DFT results

A Bi-on-Pb substitution (site 1 of 3) in triclinic Pb3CdSn2Se6 (P1) (substituted fraction x = 1/6) was studied in MACE-MPA-0 (machine-learned potential), where its substitution energy equals 0.52 eV.